Calculated properties

formula & symmetry & system & theory & remark & surface energy [J/m²] \\
\hline
Ni$_{7}$Ge$_{4}$ (121) surface & Imm2 & NSP calculation & r2SCAN & - & 1.60 \\
L21 Ni$_{2}$TaGa (331) surface & - & NSP calculation & r2SCAN & - & 2.15 \\
cadmium telluride (100) surface & - & - & r²SCAN+rVV10 & - & 0.44 \\
MnFeAl12 & Amm2 & (010) surface & r2SCAN & - & 1.28 \\
Zr$_{8}$Bi (111) surface & Cmcm & - & r2SCAN & perhaps lowered by a distortion & 1.55 \\
YMn2GeSi (001) & I4mm, no. 107 & - & r2SCAN & - & 1.62 \\
orthorhombic distrontium silicide (100) surface & Pnma & - & r2SCAN & - & 0.63 \\
CaTi$_{2}$O$_{4}$ (130) surface & Cmcm & - & r2SCAN & - & 1.03 \\